a-SiO<sub>2</sub> surface at a free OH coverage of 1.4 per nm², one impact of a neutral 25 eV Cl atom, 0 K slab, normal-incidence trajectory whose line lies 0.34 Å from O 0.6 Å under the top and 1.46 Å from Si 1.2 Å under the top, taken at the projectile's force maximum
functional: r²SCAN+rVV10 on r²SCAN geometries
remark: not checked against measurements; one trajectory, not a mean; a learned potential made the glass
system potential energy measured from that of the unperturbed target and the free projectile: 8.38 eV

fluorinated monoclinic HfO2(-111), with 18.3 F per nm², after adding 6.1 HF per nm², one impact of a neutral 50 eV Ar atom, normal impact, aimed 0.1 Å from the top Hf atom, perpendicular distances of the path 1.11 Å to F 1.6 Å above the top and 1.72 Å to F 1.2 Å above the top, slab temperature 0 K, at the largest force on the projectile
functional: r²SCAN+rVV10 on r²SCAN geometries
remark: not checked against measurements; one trajectory, not a mean
system potential energy measured from that of the unperturbed target and the free projectile: 25.39 eV

reconstructed β-Si<sub>3</sub>N<sub>4</sub>(0001) without any termination, one impact of a neutral 35 eV Ar atom, incident along the normal, aimed at a point 0.1 Å from the highest Si atom, on a line that passes 0.10 Å from Si 0.6 Å below the top and 1.66 Å from N at the top, slab at 0 K, at the moment of the greatest force on the projectile
functional: r²SCAN+rVV10 on r²SCAN geometries
remark: not checked against measurements; one trajectory, not a mean
system potential energy measured from that of the unperturbed target and the free projectile: 19.45 eV

Si(100)-(2×1) surface with all dimers doubly occupied by F (one per dimer atom), one impact of a neutral 25 eV Ne atom, θ<sub>i</sub> = 0°, b = 1.31 Å from Si at −2.5 Å and 0.63 Å from Si at −3.9 Å relative to the top, T<sub>slab</sub> = 0 K, at max force on the projectile
functional: PBEsol on r²SCAN geometries
remark: not checked against measurements; one trajectory, not a mean
system potential energy measured from that of the unperturbed target and the free projectile: 13.74 eV